{"compound": "TiOsAl2", "space_group": "F-43m, #216", "method": "SevenNet-l3i5 (machine-learned potential)", "remark": "without LO-TO splitting", "highest zone-center phonon [cm⁻¹]": 360}